Cs<sub>2</sub>TaNF<sub>4</sub> (P4mm)
functional: r2SCAN+rVV10
calculated density: 5.04 g/cm^3
E<sub>compound</sub> − E<sub>competing</sub> phases: 89 meV per atom
energy of cohesion: 5.09 eV/atom

Ba<sub>2</sub>EuSbO<sub>6</sub> (Fm-3m)
functional: r2SCAN meta-GGA
maximum local magnetic moment: 5.90 μ_B
saturation magnetic polarisation J<sub>s</sub>: 0.45 T
min(E<sub>non</sub>-FM) − E<sub>FM</sub>: 4 meV per magnetic atom

LiRaSF (P4/nmm)
functional: HSE06 hybrid DFT
calculated VBM–CBM gap: 4.73 eV

chalcopyrite CuInS2 (I-42d)
functional: HSE06 hybrid DFT
net magnetization: 0.00 Bohr magnetons per atom